{"compound": "SrLaNi4Si2", "space_group": "P-6m2, hexagonal", "method": "r²SCAN", "N(EF) [per eV per atom]": 0.59}
{"compound": "PdBi2", "space_group": "Fm-3m", "method": "r²SCAN+rVV10", "N(EF) [per eV per atom]": 0.34}
{"compound": "SrMgAg2Al2", "space_group": "P-3m1, trigonal", "method": "r²SCAN", "N(EF) [per eV per atom]": 0.37}
{"compound": "VFeCoSi", "space_group": "F-43m", "method": "r²SCAN", "N(EF) [per eV per atom]": 0.29}
{"compound": "PtIn5", "space_group": "I4/mcm, tetragonal", "method": "r²SCAN", "N(EF) [per eV per atom]": 0.18}
{"compound": "Y3Pd2PtIn3", "space_group": "P-62m, hexagonal", "method": "r²SCAN", "N(EF) [per eV per atom]": 0.90}
{"compound": "La6AgGa", "space_group": "I4/mmm, tetragonal", "method": "r²SCAN", "N(EF) [per eV per atom]": 0.82}
{"compound": "YPt4In4", "space_group": "P6_3/mmc, hexagonal", "method": "r²SCAN", "N(EF) [per eV per atom]": 0.37}